DFT results

Ti$_4$Ru$_3$Al (space group Pmmm, no. 47) was studied in r2SCAN meta-GGA, where its real part of the relative permittivity at 633 nm equals 11 and its optical dielectric constant (imaginary part, 633 nm) equals 31.

Sr$_3$Ag$_2$Al$_4$ (space group C2/m, no. 12) was studied in r2SCAN meta-GGA, where its real part of the relative permittivity at 633 nm equals -5.9 and its optical dielectric constant (imaginary part, 633 nm) equals 12.